At the DD-PBE0 on HSE06 geometries level, an O_i-Zr_La pair in A-La2O3 (charge 0, spin 1/2, about Cs symmetry, nucleus: La with 7 O at 2.33 to 2.91 Å, 5.29 Å from the atom with the most spin) (remark: this charge is never the stable one; the isotropic part lacks core polarization) shows an isotropic ¹³⁹La hyperfine coupling a of -5.71 MHz and an axial ¹³⁹La hyperfine coupling b (A∥ = a + 2b) of 0.42 MHz.